Computed values

gaseous Mo(iPrCp)H2⁻, quintet, anion of: dihydrido(isopropylcyclopentadienyl)molybdenum
functional: r2SCAN-D4//ωB97X-D3(BJ)
remark: the singlet is spin-contaminated, so the true gap may differ much; a ground state's spin is unsure
Eel(S = 0) − Eel(S = 2): 0.38 eV